| compound | case | method | remark | E$_{th}$ (thermochemical, 0 K) [eV] |
|---|---|---|---|---|
| the gas-phase ion-pair formation e⁻ + MoO2(NEtMe) → MoO2⁻ + NEtMe⁺ (rearranged) + e⁻ | - | B2GP-PLYP-D3(BJ)//ωB97X-D3(BJ) | not checked against measurements | 7.32 |
| gas-phase dissociative ionization e⁻ + tBuCHO → (CH3)2CCHO + CH3⁺ + 2 e⁻ | parent molecule: 2,2-dimethylpropanal | CCSD(T)//ωB97X-D3(BJ) | - | 13.05 |